First-principles data

AuAg3, slab cut parallel to the (0001) plane, ~9 Å thick, outermost Ag replaced by Mg / PBE / work function Φ 3.8 eV
CdHgSSe (11-20) surface [No. 156], thickness t = 4.3 Å / PBE / E_vac − E_CBM 4.0 eV
strontium gallium tantalate (1 0 0) surface [No. 87], thickness t = 11.1 Å / SCAN / E_vac − E_CBM 2.4 eV
Y2Lu2S5O [No. 5] / MACE-MPA-0 (machine-learned potential) / compression modulus 75 GPa
MgHg2 [I4/mmm] / LDA / N(E) within ~0.2 eV of EF 0.286 states/eV per atom / mean Fermi velocity ⟨vF⟩ 10.09 10⁵ m/s
tantalum nitride, slab cut parallel to the (10-10) plane, ~8 Å thick, outermost Ta replaced by W / revPBE / N(E) within ~0.2 eV of EF 0.753 states/eV per atom
delta-Ni2Al3 (10-10) surface, thickness t = 10.5 Å / PBE / work function Φ 4.5 eV
TaMoS4 [No. 164], neutral V_{S} center (site 1 of 4), pure-element reservoirs, 36-atom supercell / LDA (remark: doubtful: it includes the strain energy of another functional's geometry) / E_form 3.4 eV
ZrC [R3m], (11-20) surface, 4.9 Å film / PBE / E_surf 2.1 J/m^2; vs lab value: ZrC (Fm-3m): mean surface energy 0.9 J/m²
Si7C [No. 215] / MS2 / volume 17 A^3/atom
Sn2GeSiO8 [C2/m], neutral Ge-on-Sn antisite, 36-atom cell, from the pure elements / PBEsol / E_form -0.1 eV
ZrTi2N3 [No. 139] / r2SCAN / computed VBM–CBM gap 0.0 eV
Ta2CrSi6 (0 0 1) surface [No. 21], thickness t = 6.5 Å / r2SCAN+rVV10 (remark: doubtful: it includes the strain energy of another functional's geometry) / E_surf 2.6 J/m^2
In4Se3S, Cd_{In} center (site 4 of 4) in a sheet, dopant: Cd, 25% / r2SCAN (remark: doubtful) / work function Φ 6.0 eV
BaPtZnGa (11-20) surface [No. 160], thickness t = 8.8 Å / PET-MAD-S 1.6 (machine-learned potential) / E_surf 0.8 J/m^2
InAlSb2 [No. 156], -1.2% biaxial strain in the (0001) plane / PBE / cell length a 4.477 Å / unit-cell edge length c 7.502 Å